| Crystal | Symmetry | Functional | Result |
|---|---|---|---|
| Mn2P2S7 | C2 | r²SCAN | dE_g/dP -23.3 meV/GPa; calculated V(dE_g/dV) 0.59 eV; d(log moment)/d(log volume) 0.07; bulk modulus (K) 25.2 GPa |
| MnPtHfO<sub>6</sub> | P4<sub>2</sub>nm, No. 102 | r²SCAN+U | dE_g/dP 22.2 meV/GPa; calculated V(dE_g/dV) -5.24 eV; calculated rate of change of the minimum vertical gap with the natural logarithm of volume -5.24 eV; d(log moment)/d(log volume) 0.71; bulk modulus (K) 236 GPa |
| V(SeO<sub>3</sub>)<sub>2</sub> | P2<sub>1</sub>/c, No. 14 | r²SCAN+U | dE_g/dP 46.4 meV/GPa; calculated V(dE_g/dV) -1.27 eV; calculated rate of change of the minimum vertical gap with the natural logarithm of volume -1.62 eV; d(log moment)/d(log volume) 0.10; bulk modulus (K) 27.4 GPa |
| YPSe<sub>2</sub>S<sub>2</sub> | P-1, No. 2 | r²SCAN+rVV10 | dE_g/dP -134 meV/GPa; calculated V(dE_g/dV) 2.74 eV; calculated rate of change of the minimum vertical gap with the natural logarithm of volume 2.72 eV; bulk modulus (K) 20.4 GPa |